First-principles data

Formula	Symmetry	Case	Method	Remark	Result
PbSiC2 (11-20)	R3m	6.8 Å thick layer	PBE+D3	-	IP 3.60 eV
AlGa5P4As2	P3m1	zinc-for-gallium substitution (ZnGa) (site 2 of 5), 20% Zn doping	PBE	-	calculated largest energy gap near the Fermi level 0.743 eV; calculated occupied-unoccupied gap 0.000 eV
CdMgLi2 (110)	Fm-3m	11.8 Å thick layer	PW91	doubtful: it includes the strain energy of another functional's geometry	γ_surf 0.63 J/m²
Ga5In2P7	Imm2	-	PBEsol	-	E_f -0.33 eV atom⁻¹
PbSr (010)	Cmcm	18.6 Å thick layer	PBE	-	density of states N(E) averaged over approximately EF ± 0.2 eV 0.444 states/eV per atom
K2Sb2Al2O7	P-3m1	silicon-for-antimony substitution (SiSb), 1 out of 4	r²SCAN	-	lattice parameter a 5.600 Å; lattice parameter c 8.080 Å; ⟨d⟩ from the doped site to its 3 NNs 1.651 Å; per-atom volume change ΔV/V0 -1.494 %
Ga4Sb3P	P-43m	-	PET-OMat-S (machine-learned potential)	-	average volume per atom 27.6 Å³ per atom
Al2NiPt (100)	I4/mmm	4.1 Å thick layer	PBEsol	-	work function Φ 4.85 eV
Al2CuRu (110)	P4/mmm	8.6 Å thick layer	PBEsol	-	mean nearest-neighbor separation 2.533 Å; geometric slab thickness excluding atomic radii 6.539 Å; minimum distance between any two atoms 2.482 Å
Cs3TeF	Pm-3m	-	HSE06@PBE	-	calculated largest energy gap near the Fermi level 2.837 eV; calculated occupied-unoccupied gap 2.837 eV
PbSnSeS	C2	-	rev-vdW-DF2	doubtful: it includes the strain energy of another functional's geometry	E_f -0.56 eV atom⁻¹
Ge4H	-	sheet	PBE	-	lattice parameter a 4.072 Å; thickness between the outermost atoms 13.81 Å